Simulation summary

With PBEsol on r2SCAN+rVV10 geometries, we obtain for an M-phase (P21/c) Hf₀.₅Zr₀.₅O₂ (001) film with 6 layers of metal ions and vacuum on both sides (Hf–Zr plane-alternated film, 2×1 periodicity, bare, 1 Zn_Hf and 1 V_O per cell of area 53 Å², dopants in the second cation layer on the lower-vacuum-level side of the undoped film) (remark: the same calculation in r2SCAN+rVV10 missed its lab check) a segregation energy from the film center, negative if favorable of -0.666 eV per Zn.